DFT results

Crystal & Symmetry & Method & Result \\
\hline
K₃Mg₂SbO₆ & C2/m, no. 12 & r2SCAN & average partial charge on potassium by Bader partitioning 0.82 e; average partial charge on magnesium by Bader partitioning 1.75 e; average partial charge on antimony by Bader partitioning 2.94 e; average partial charge on oxygen by Bader partitioning -1.48 e \\
Sr₂Ir₂Sn & C2/c, no. 15 & r2SCAN & elastic stiffness constant C11 142 GPa; elastic stiffness constant C12 52.3 GPa; elastic stiffness constant C13 72.1 GPa; elastic stiffness constant C22 97.0 GPa; elastic stiffness constant C23 52.1 GPa; elastic stiffness constant C33 136 GPa \\
SrCa₃Cu₂O₆ & Cm, no. 8 & r2SCAN & CBM effective mass 2.10 m0 \\
AuAlSe2 & Ibam & r2SCAN+rVV10 & m_dh* 0.40 m0; effective DOS N_v (T = 300 K) 6.4e+18 cm⁻³; energy spacing of the two uppermost valence bands 1.79 eV \\
Zr₅Sb₃As & P6₃/mcm, no. 193 & r2SCAN & Re ε_r at 633 nm wavelength -5.6; absorptive part ε_2 of the complex permittivity for 633 nm light 17 \\
FeNb₄V₃Se₂₀ & Pm, no. 6 & r2SCAN+rVV10 & net magnetization 0.20 μ_B/atom \\
MgPd₆Bi & P4/mmm, no. 123 & r2SCAN & interband ε_2 at 0.5 eV 31; interband ε_2 at 0.75 eV 32; interband ε_2 at 1 eV 40; interband ε_2 at 1.25 eV 44; interband ε_2 at 1.5 eV 40; interband ε_2 at 2 eV 27 \\
LuHfF₇ & P2₁, no. 4 & r2SCAN & first-neighbor distance r(Hf–F) 1.99 Å; first-neighbor distance r(Lu–F) 2.13 Å \\
Sr₂YCu₂AlO₇ & Ima2, no. 46 & r2SCAN+U & cell volume per atom 12.8 Å³/atom \\
Na₃AlF₇ & P1̄, no. 2 & r2SCAN & depth of the opposite-spin valence-band top below the VBM 0.01 eV \\
Sr₂Mn(OH)₆ & P2₁/c, no. 14 & r2SCAN+U & average partial charge on strontium by Bader partitioning 1.66 e; average partial charge on manganese by Bader partitioning 1.52 e; average partial charge on oxygen by Bader partitioning -1.36 e; average partial charge on hydrogen by Bader partitioning 0.55 e \\
C₆H₁₆Cl₄N₂O₄Pd & P1̄, no. 2 & r2SCAN+rVV10 & N 2p PDOS per atom integrated over occupied states 3.9; mean energy of the filled nitrogen 2p states measured from the valence band edge -8.09 eV; H 1s PDOS per atom integrated over occupied states 0.6; mean energy of the filled hydrogen 1s states measured from the valence band edge -6.31 eV; Pd 4d PDOS per atom integrated over occupied states 8.8; mean energy of the filled palladium 4d states measured from the valence band edge -1.29 eV \\
Li₅HF₄ & R3̄m, no. 166 & HSE06 & computed band gap 6.50 eV \\
Li3Pm2DySe6 & C2/m & r2SCAN shifted to the HSE06 gap & n(589 nm, E ⊥ ab) 2.58; real part of the refractive index for E ∥ a at 589 nm 2.73; refractive index at 589 nm for light polarized along b 2.73 \\
CuGe & P6₃/mmc, no. 194 & r2SCAN & density of states at the Fermi level 0.32 per eV per atom \\
SrNi4As3 & P4/mmm & r2SCAN & maximum ρλ over the transport axes 57.1 ×10⁻¹⁶ Ω m² \\